First-principles data

Be₃SiP₂Se₂ (No. 115) by DFT-r2SCAN => D_calc 3.37 g/cc, energy relative to competing phases 8 meV atom⁻¹, cohesive energy Ec 4.17 eV atom⁻¹
gadolinium titanium niobate (No. 33) by DFT-r2SCAN => ΔEf -3.38 eV atom⁻¹
K₆Mg₃H₄F₈ (No. 119) by DFT-r2SCAN => computed band gap 4.26 eV
HfSi2 (Fddd) by DFT-r2SCAN => ΔEf -0.48 eV atom⁻¹
MgHfN₂ (No. 141) by DFT-HSE06 => volume per atom 11.2 Å³/atom
Sc₄As₃Se (No. 221) by r²SCAN+rVV10 => volume per atom 20.2 Å³/atom
HgTe₆ (No. 5) by perturbation theory (r²SCAN) => clamped-ion permittivity ε∞ used for AMSET transport calculations 24.4
Co₈Ir (No. 139) by DFT-r2SCAN => magnetic moment per atom 1.78 μB per atom